Q: What does HSE06+D3 give for stibioclaudetite (SbAsO3) (space group P21/c, no. 14)?
A: The calculated least direct gap is 3.46 eV, the calculated band gap with spin-orbit coupling is 3.45 eV, the density is 5.09 g/cm³ and the energy above competing phases is 33 meV/atom.